Simulation summary

The (10-11) surface plane of A-lanthana (8.9 Å film) was studied in DFT-HSE06, where its theoretical minimum direct band gap equals 2.128 eV. Experiment gives La2O3 (C-form, Ia-3) an optical gap of 5.6 eV (film, onset of strong absorption, UV absorption edge).
Co substituting for Si in FeSi-type RuSi (P213) (1 in 16) was studied in DFT-r2SCAN, where its cell length a equals 4.702 Å, its ⟨d⟩ from the doped site to its 13 NNs equals 2.692 Å and its relative variation of the volume per atom equals -0.202 %.
A Ge substitutional on In (GeIn) (site 3 of 3) in La3In5 (Cmcm, orthorhombic) (1 in 20) was studied in r2SCAN+SOC, where its mean density of states in a window of roughly ±0.4 eV centred on EF equals 0.629 states/eV per atom.
CuCdBi (F-43m, cubic) was studied in BLYP, where its mean density of states in a window of roughly ±0.4 eV centred on EF equals 0.380 states/eV per atom.
The (110) surface plane of SrY2Ni4Ga2 (C2/m, monoclinic) (7.6 Å film) was studied in DFT-r2SCAN, where its vacuum work function equals 3.36 eV.
Within r2SCAN+SOC, the (100) surface plane of Mg2LaPd2 (I4/mmm, tetragonal) (6.2 Å film) (remark: doubtful) is found to have a mean density of states in a window of roughly ±0.2 eV centred on EF of 0.336 states/eV per atom.
A neutral vacancy on the O sublattice (VO) in Ca2BiO4 (Fd-3m, cubic) (56-atom cell, from the pure elements) was studied in DFT-HSE06 (remark: doubtful: it includes the strain energy of another functional's geometry), where its formation enthalpy equals 0.44 eV.
Within DFT-r2SCAN, the (110) surface plane of MgYCu2 (Fm-3m, cubic) (7.0 Å film) is found to have an average distance from each atom to its closest neighbor of 2.764 Å, a film thickness t from the outermost nuclear positions of 4.804 Å and a minimum interatomic distance of 2.711 Å.
The (110) surface plane of TiW4 (I4/m, tetragonal) (19.9 Å film) was studied in DFT-HSE06, where its mean density of states in a window of roughly ±0.2 eV centred on EF equals 0.609 states/eV per atom.
A neutral vacancy on the C sublattice (VC) in Ti4GeC2P (P-6m2, hexagonal) (32-atom cell) was studied in r2SCAN+D3(BJ), where its mean density of states in a window of roughly ±0.4 eV centred on EF equals 0.440 states/eV per atom.
Within mBEEF, Ni substituting for Sn in D019 Ti3Sn (P63/mmc) (1 in 6) is found to have an energy of substitution of 1.46 eV.
A neutral Ca-on-Mg antisite in Rb2CaMgBi2 (P-4m2) (24-atom cell) was studied in DFT-r2SCAN, where its mean outward displacement of first-shell atoms from the defect site equals 0.084 Å and its max. displacement of host atoms equals 0.095 Å.
Within DD-RSH-CAM, a Rh substitutional on Cu (RhCu) in chalcopyrite copper gallium diselenide (I-42d, tetragonal) (1 in 8) is found to have a theoretical maximum bandgap in the neighbourhood of the Fermi energy of 0.707 eV, a theoretical HOMO-LUMO energy gap ΔEHL of 0.000 eV, a total spin magnetic moment of the cell of 2 Bohr magnetons and a maximum site-projected spin moment of 1.379 Bohr magnetons. Measurements on undoped CuGaSe2 (chalcopyrite, I-42d) find a band gap of 1.63 eV (298 K, one of two listed values).
Within DFT-r2SCAN, RhCoPt2 (R-3m, rhombohedral) is found to have a mean density of states in a window of roughly ±0.2 eV centred on EF of 1.129 states/eV per atom, an average vF of 3.796 10⁵ m/s, a spin polarization around the Fermi energy of -24.10 % and a maximum site-projected spin moment of 2.156 Bohr magnetons.
Within DFT-HSE06, a neutral vacancy on the In sublattice (VIn) (site 1 of 3) in In3Al3N4As2 (Cm, monoclinic) (36-atom cell, from the pure elements) (remark: doubtful: it includes the strain energy of another functional's geometry) is found to have a formation enthalpy of -0.16 eV.
An As substitutional on Sb (AsSb) (site 5 of 5) in Ga5AlPSb5 (P1, triclinic) (1 in 10) was studied in DFT-r2SCAN, where its energy of substitution equals -0.59 eV.
Within HSEsol, PdAuNiSn2 (P3m1, trigonal) is found to have a mean density of states in a window of roughly ±0.4 eV centred on EF of 0.257 states/eV per atom.
Within DFT-HSE06, a B substitutional on Al (BAl) (site 3 of 4) in In3Al4P6As (Cm, monoclinic) (1 in 12) is found to have an energy of substitution of 2.24 eV.
An I substitutional on Te (ITe) in PbCd3Se3Te (Pmm2, orthorhombic) (1 in 4) was studied in DFT-r2SCAN, where its energy of substitution equals 0.95 eV.
Within LDA+SOC, the (001) surface plane of dihafnium nitride (Hf2N) (Pnnm, orthorhombic) (6.4 Å film) is found to have a mean density of states in a window of roughly ±0.2 eV centred on EF of 0.886 states/eV per atom.
Within DFT-HSE06, Nb2CN (P63/mmc) is found to have a mean density of states in a window of roughly ±0.2 eV centred on EF of 0.304 states/eV per atom.
The (001) surface plane of tellurium (Te) (Pm-3m, cubic) (9.5 Å film) was studied in MS2 (remark: doubtful), where its mean density of states in a window of roughly ±0.2 eV centred on EF equals 0.689 states/eV per atom.
Within DFT-r2SCAN, the (010) surface plane of CaAg2ZnF8 (C2/m, monoclinic) (10.3 Å film) is found to have a theoretical band-gap energy of 0.00 eV.
Within DFT-HSE06, the (100) surface of VWAsP (Pmn21) (9.8 Å film) (remark: doubtful: it includes the strain energy of another functional's geometry) is found to have a specific surface energy of 2.08 J m-2.
A Ge substitutional on Si (GeSi) (site 4 of 6) in Si11C (P-4m2, tetragonal) (1 in 44) was studied in DFT-HSE06, where its energy of substitution equals 0.11 eV.
A neutral vacancy on the vanadium sublattice (v_{V}) in VAl4O7 (Cmcm, orthorhombic) (48-atom cell) was studied in mTASK, where its total spin magnetic moment of the cell equals 7 Bohr magnetons and its maximum site-projected spin moment equals 2.448 Bohr magnetons.
Within WC, the (11-20) surface plane of Li4BaAs2 (R-3m, rhombohedral) (11.1 Å film) (remark: doubtful: it includes the strain energy of another functional's geometry) is found to have a specific surface energy of 0.82 J m-2.
Sr4TeSeH4 (P2/m, monoclinic) was studied in DFT-r2SCAN (remark: doubtful), where its directional harmonic mean hole mass ⟨1/mh*⟩⁻¹ equals 0.794 m_0.
Within HISS, a neutral Sn-on-In antisite (site 2 of 4) in In9GaSn2 (P4/mmm) (24-atom cell) is found to have a mean density of states in a window of roughly ±0.4 eV centred on EF of 0.431 states/eV per atom.
A neutral Se interstitial (Se_{i}) in Cd2Zn4S5Se (Cm, monoclinic) (36-atom cell, from the pure elements) was studied in PET-OMat-S+D3(BJ) (machine-learned potential), where its formation enthalpy equals 1.79 eV.
Within DFT (LDA), a neutral Se vacancy (next to 4 Sc) in MgYSc4Se8 (R3m) (28-atom cell) is found to have a mean density of states in a window of roughly ±0.4 eV centred on EF of 0.613 states/eV per atom.
Within DFT-r2SCAN, Sn3CuAg2 (R-3c) is found to have a theoretical band-gap energy of 0.00 eV.